DFT results

Task: estimate the r²SCAN+rVV10 result for Ca4NPTe in Cmcm.
Answer: electron effective mass 0.34 m_e

Q: What does DFT-PBEsol give for Cl2I4K2Zr in C2/m (remark: doubtful)?
A: The electron effective mass is 1.04 m_e.

Q: What does DFT-PBEsol give for BaSr3Cl8 in Pm-3m?
A: The electron effective mass is 0.58 m_e.

Q: What does DFT-r2SCAN give for Ba2SrCl6 (barium strontium chloride) in P-62m?
A: The electron effective mass is 0.59 m_e.